DFT results

Task: estimate the r²SCAN result for a (V_O + 2F) defect near the interface of Al2O3 with the In0.5Ga0.5As(110) substrate (0.3 Å inside the amorphous Al2O3 layer, measured from interface 1 with the upper (110) face of In0.5Ga0.5As) (remark: one site in one model; includes a wider rearrangement of the stack; not checked against measurements).
Answer: E_pass (vs. F2 molecules, E_F at In0.5Ga0.5As midgap, exothermic if negative) -8.18 eV and passivation reaction energy (negative if exothermic) from 2 HF, releasing H2 (Fermi level at mid-gap of In0.5Ga0.5As) -2.55 eV